crystal, space group, system, theory, remark, result
inverse Heusler Fe2CoSi, F-43m, "(110) surface, slab: large", the study of adsorption in BEEF-vdW (on RPBE's structures), -, Bayesian error estimate σ for the adsorption energy of hydrogen (BEEF-vdW) 0.07 eV; Bayesian error estimate σ for the adsorption energy of nitrogen (BEEF-vdW) 0.31 eV; BEEF-vdW error estimate for the adsorption energy of hydrogen relative to that of nitrogen 0.26 eV
tetragonal Be5CN2, I-4m2, -, r2SCAN, -, mass per unit volume 2.59 g/cm3; signed distance to the hull of all other phases (positive above) 110 meV/atom; cohesive energy 5.28 eV/atom
orthorhombic CaZnGeO4, Pnma, -, r2SCAN, -, formation energy per atom -2.26 eV/atom
hexagonal ordered Hf0.25Zr0.75C, P-6m2, -, r2SCAN, -, elongation of the Wulff polyhedron 1.35; flatness of the Wulff polyhedron 1; area fraction of the dominant facet family in the Wulff shape 52 %; area-weighted mean surface energy from the Wulff construction 2.44 J m-2; formation energy of a 5-nanometer particle -0.621 eV/atom; Wadell sphericity of the Wulff polyhedron 0.93
orthorhombic Na2CdTe2(010), Ibam, -, r²SCAN+rVV10, -, IP 5.03 eV
orthorhombic DyAlO3, -, -, "r²SCAN+rVV10, without spin-orbit coupling, averaged at 300 K, over all directions", -, average effective mass of holes 2.34 m_0
tetragonal Zr2NiSi4SbTe, I4mm, -, r2SCAN, -, modulus of rigidity 75 GPa; modulus of elasticity in tension 182 GPa
cubic K2CaOsO6, Fm-3m, -, r²SCAN+U, -, total magnetic moment per atom 0.00 Bohr magnetons per atom
tetragonal BaWO4, -, -, DD-RSH-CAM with spin-orbit coupling, -, calculated band gap 8.22 eV
triclinic Ag4PbMg13In2Te20(001), P1, -, r²SCAN+rVV10, perhaps lowered by a distortion, surface energy σ 0.50 J m-2
rhombohedral RbNdF4, R-3m, -, r²SCAN+U, -, mass per unit volume 4.60 g/cm3; signed distance to the hull of all other phases (positive above) 50 meV/atom
rhombohedral Ba4Sr5Mn8GeO27, R-3m, -, HSE06, -, calculated lowest direct bandgap 3.80 eV
TbFeAl2, Cmcm, -, r2SCAN, -, B0 86 GPa
triclinic ordered MgSn0.5Si0.5P2, P1, -, r²SCAN+rVV10, -, formation energy per atom -0.46 eV/atom
tetragonal ordered In0.2Al0.8N, I-4, -, r²SCANh, -, total magnetic moment per atom 0.00 Bohr magnetons per atom
orthorhombic Ac3GeS2(105), Immm, -, r2SCAN, -, WF 2.30 eV
orthorhombic RbMn7Ge2, Cmcm, -, r2SCAN, -, formation energy per atom -0.05 eV/atom
monoclinic ordered OsSiTe0.5Se0.5(102), P2_1, -, PBEsol, -, WF 4.82 eV
KV15F48, P-1, -, r²SCAN+U, -, calculated band gap 0.11 eV
tetragonal LiCu4Mg9BeAl5Te20, I-4, -, "derived from HSE06, and from the study of doping limits (r²SCAN+rVV10, against HSE06's band edges)", -, separation of the n-type and p-type Fermi-level pinning energies 0.62 eV
rhombohedral HgOS, R3, -, r²SCAN+rVV10, -, formation energy per atom -0.70 eV/atom
orthorhombic HgF2·H2O, Pcca, -, r²SCAN+rVV10, -, mass per unit volume 6.96 g/cm3; signed distance to the hull of all other phases (positive above) 41 meV/atom; cohesive energy 3.00 eV/atom
triclinic PbLu15W7TcO48, P1, -, HSEsol, -, mass per unit volume 9.75 g/cm3; signed distance to the hull of all other phases (positive above) 16 meV/atom
C15b Laves phase CaMgNi4(100), -, -, r2SCAN, -, surface energy σ 1.55 J m-2